- amorphous In-Ga-Zn oxide (In:Ga:Zn = 3:2:1), In atom (bonded to 6 O at 2.11 to 2.25 Å), defect-free, quenched sample 3: r²SCAN (remark: such values missed their lab check, which had only other elements; a learned potential made the glass) ¹¹⁵In nuclear quadrupole coupling constant (C_Q) 208 MHz, ηQ 0.83
- amorphous In-Ga-O with In:Ga = 1:1, In atom (with a share of the trapped electrons; neighbours O at 2.08, 2.23, 2.29 and 2.34 Å; nearest metal In at 2.87 Å; 2.04 Å from the defect) at an O vacancy holding one H (charge -1; as H on metal; the missing O was bonded to 4 In; nearest metals In at 2.0 Å, In at 2.1 Å, In at 2.3 Å, In at 2.4 Å and In at 3.8 Å): HSE06 on r2SCAN geometries (remark: such values missed their lab check, which had only other elements; a learned potential made the glass; it may ionize in a larger cell; metals trap two of the electrons, and in HSE06 such forms are almost never as stable as charge +1) ¹¹⁵In nuclear quadrupole coupling constant (C_Q) -404 MHz, ηQ 0.76
- amorphous In-Ga-Zn oxide (In:Ga:Zn = 3:1:2), In atom (bonded to 5 O and 1 H; to 6 O without the defect; 2.14 Å from the defect) at an O vacancy holding two H (charge 0; as two H on metals; the missing O was bonded to 4 In; nearest metals In at 2.1 Å, In at 2.2 Å, In at 2.5 Å, In at 2.5 Å and Ga at 3.6 Å): LAK on r2SCAN geometries (remark: such values missed their lab check, which had only other elements; a learned potential made the glass) ¹¹⁵In nuclear quadrupole coupling constant (C_Q) 173 MHz
- amorphous In-Ga oxide (In:Ga = 1:2), In atom (bonded to 5 O and 1 H; to 5 O without the defect; 1.96 Å from the defect) at interstitial H (charge -1; as H on metal; nearest metals Ga at 1.8 Å, In at 2.0 Å, In at 2.1 Å, Ga at 3.0 Å and Ga at 3.6 Å): HSE06 on r2SCAN geometries (remark: such values missed their lab check, which had only other elements; a learned potential made the glass; usually not the lowest form at this charge; the sign means little, as η is near 1) ¹¹⁵In nuclear quadrupole coupling constant (C_Q) 227 MHz